1. HgMoO4 (C2/c): AMSET (on r²SCAN's bands) mobility of electrons in the photodiode 11.5 cm²/(V s), mobility of holes in the photodiode 5.3 cm²/(V s)
2. Ba2ThO4 (Pbam): AMSET (on r²SCAN's bands) mobility of electrons in the photodiode 23.7 cm²/(V s), mobility of holes in the photodiode 3.6 cm²/(V s)